DFT results

With r2SCAN+rVV10, we obtain for intermetallic BaCdBi2 [I4/mmm] a negative of the ratio of the real to the imaginary part of the permittivity at 555 nm of 0.00, a reflectivity at 555 nm of 41 %, a visible light transmission (VLT) at 10 nm film thickness of 31 %, a reflectance contrast between polarisations at 555 nm of 8 points and an intermediate-to-maximum principal plasma frequency ratio of 1.

Calculations on the lithium germanide LiGe [I4_1/a] with r2SCAN meta-GGA yield a negative of the ratio of the real to the imaginary part of the permittivity at 555 nm of 0.00, a reflectivity at 555 nm of 50 %, a visible light transmission (VLT) at 10 nm film thickness of 20 % and a reflectance contrast between polarisations at 555 nm of 7 points.